Simulation summary

1. RbAuBr4 (rubidium tetrabromoaurate(III)) (P21/c, monoclinic): r2SCAN+rVV10 density 5.12 g/cm³, energy above competing phases -26 meV/atom, cohesive energy 2.62 eV/atom; vs experiment: RbAuBr4 (phase not stated): density = 4.92 g/cm³ (pycnometry)
2. CaCu5-type GdCu5: PBE density 8.64 g/cm³, cohesive energy 3.74 eV/atom, states at Fermi level 0.57 per eV per atom
3. B4 Cr1 Sc1 (Pbam, orthorhombic): r²SCAN density 4.32 g/cm³, cohesive energy 6.12 eV/atom, states at Fermi level 0.04 per eV per atom
4. F1 Li4 Mn1 O4 (I-4, tetragonal): r2SCAN+rVV10 density 2.72 g/cm³, energy above competing phases 39 meV/atom, cohesive energy 4.52 eV/atom
5. Be3 F10 Mg2 (Pmm2, orthorhombic): PBE density 1.22 g/cm³, energy above competing phases 58 meV/atom, cohesive energy 5.02 eV/atom
6. Ba2 Co1 O6 Si1 (P21, monoclinic): r2SCAN+U density 4.61 g/cm³, energy above competing phases 102 meV/atom
7. Li1 Mn1 Ni1 Si1 (F-43m, cubic): r²SCAN density 5.31 g/cm³, energy above competing phases 23 meV/atom, cohesive energy 3.92 eV/atom, states at Fermi level 0.16 per eV per atom
8. Ni1 O6 Sr1 Te1 (P6322, hexagonal): r2SCAN+U density 5.17 g/cm³, energy above competing phases 1 meV/atom
9. Cl9 Li7 O2 V2 (P-1, triclinic): r2SCAN+U+rVV10 density 2.51 g/cm³, energy above competing phases 88 meV/atom
10. Cd3V2O8 (cadmium orthovanadate) (C2/m, monoclinic): r²SCAN density 5.58 g/cm³, cohesive energy 4.71 eV/atom
11. Ca1 Ge1 Mn1 (P4/nmm, tetragonal): r²SCAN density 4.34 g/cm³, cohesive energy 3.68 eV/atom
12. Ag1 F4 Rb1 (I4/mcm, tetragonal): r²SCAN density 4.09 g/cm³, energy above competing phases 9 meV/atom, cohesive energy 3.10 eV/atom
13. orthorhombic thallium monoiodide: r2SCAN+rVV10 density 7.20 g/cm³, energy above competing phases -172 meV/atom, cohesive energy 2.63 eV/atom; vs experiment: density = 7.1 g/cm³ (yellow rhombic), cohesive energy = 2.1 eV per atom
14. Au1 Li1 S1 (Fddd, orthorhombic): PBE density 6.71 g/cm³, energy above competing phases -3 meV/atom, cohesive energy 3.31 eV/atom
15. Ac2 Cs1 Cu1 Se4 (I-42d, tetragonal): r2SCAN+rVV10 density 6.81 g/cm³, energy above competing phases 69 meV/atom, cohesive energy 4.69 eV/atom
16. BaZnO2 (barium zinc oxide) (P3121, trigonal): r²SCAN density 5.80 g/cm³, energy above competing phases -11 meV/atom, cohesive energy 4.56 eV/atom